Cs2CaMgAs2 (No. 115) by mTASK → calculated lowest direct bandgap 3.457 eV
RbInSe (No. 63) by HSE06 → calculated lowest direct bandgap 0.327 eV